First-principles data

Bi2FeAlO6 (R3) | PET-OMat-S (machine-learned potential) | lowest optical phonon at the zone centre (negative if imaginary): 82.63 cm⁻¹
litharge (PbO), -1.5% (001) biaxial strain, out-of-plane dimension fixed | PET-OMat-S+D3(BJ) (machine-learned potential) | lowest optical phonon at the zone centre (negative if imaginary): 80.88 cm⁻¹
hexagonal Ag2O (#164), +1.5% equibiaxial strain in (0001) | DFT-PBEsol | lowest optical phonon at the zone centre (negative if imaginary): 131.8 cm⁻¹
Pt4AuCuSn2 (#38) | PET-OMat-S (machine-learned potential) | lowest optical phonon at the zone centre (negative if imaginary): 35.70 cm⁻¹